DFT results

monoclinic TiGeTe$_{6}$ [No. 12], Cu interstitial defect by the study of a defect (r2SCAN+rVV10, against HSE06's band edges) => mid-gap defect formation energy in the most favourable chemical-potential limit 0.65 eV, interstitial formation energy at mid-gap (elemental reference) 0.42 eV
BiTaO4 [Pnna] by r2SCAN, of the electrons alone, at long wavelengths => RI 2.313, birefringence 0.063
Co(SCN)2 [C2/m] by r2SCAN+U+rVV10 => bulk modulus 27 GPa
triclinic LaBi$_{3}$Ni$_{4}$O$_{12}$ (11-2) [No. 1] by r2SCAN+U+rVV10 (remark: may be polar) => surface energy 1.35 J m⁻²
ordered inverse spinel magnesium gallate (210) [No. 91] by DFT-r2SCAN => surface energy 1.65 J m⁻²
Pt3Sn2 [P63/mmc] by DFT-r2SCAN => bulk modulus 145 GPa
monoclinic Sc$_{5}$S$_{6}$ (131) [No. 12] by DFT-r2SCAN => WF 3.14 eV
tetragonal Mg$_{2}$HgCdSe$_{4}$ [No. 121] by mBJ => theoretical TB-mBJ direct–fundamental bandgap difference ΔE$_{g}$ 0.00 eV
tetragonal ZnMn$_{2}$S$_{4}$ [No. 141] by DFT-HSE06 => cell volume per atom 18.6 A^3/atom
monoclinic Li$_{2}$WO$_{3}$(TeO$_{3}$) [No. 14] by r2SCAN+rVV10 => modulus of rigidity 34 GPa, modulus of elasticity in tension 86 GPa
monoclinic BaV$_{3}$O$_{8}$ (10-1) [No. 11] by r2SCAN+U => surface energy 0.49 J m⁻²
orthorhombic Y$_{3}$TaO$_{7}$ [No. 20] by DFT-HSE06 => theoretical direct band gap 5.43 eV, theoretical E$_{g}$^SOC 5.13 eV
triclinic Y$_{8}$NiAl$_{7}$O$_{24}$ [No. 2] by r2SCAN0 (remark: the magnetic order is undecided) => largest local moment 0.95 Bohr magnetons, J$_{s}$ 0.03 T
Ge7SiF32 [I-43m] by optB86b-vdW => cell volume per atom 16.1 A^3/atom
CaLu7Nb8C16 [P-1] by DFT-r2SCAN => net magnetization 0.00 μ_B/atom
orthorhombic Sr$_{3}$Bi$_{2}$O [No. 63] by DFT-r2SCAN => modulus of rigidity 22 GPa, modulus of elasticity in tension 54 GPa